DFT results

Crystal  Symmetry  System  Theory  Result
NiPt2CoFe4  P4mm  (110) facet, thickness t = 7.5 Å  MACE-MPA-0 (machine-learned potential)  E_surf 2.1 J m-2
C3N2H4I  C2/m  two-dimensional crystal, 1 layer thick  r²SCAN+D3(BJ)  cleaving energy 0.3 J m-2
NiRh2YSi2  Imma  neutral Rh-on-Si antisite defect, cell size N_atoms = 36  GGA-PBEsol  average DOS within approximately ±0.4 eV of the Fermi level 0.385 states/eV per atom
RbBC4N4  I41/a  In substituting for B, 1 in 4  DD-r²SCANH  computed maximum bandgap in the neighbourhood of the Fermi energy 10.54 eV; computed energy gap between occupied and unoccupied states 10.54 eV
Al2MgO4  I41/amd  Cr-for-Mg substitution, 1 of 4 replaced  GGA-PBEsol  total magnetic moment per cell 4 μB; max. atomic spin moment m_s 3.501 μB
Al2CoTi  R-3m  (11-20) facet, thickness t = 5.5 Å  GGA-PBEsol  vacuum work function 3.9 eV
NaC  Immm  (010) facet, thickness t = 8.1 Å  r²SCAN  electron affinity 1.8 eV
Hf3IrAu2Al3  P-62m  (10-10) surface, 5.8 Å film  SG4  computed energy band gap 0.0 eV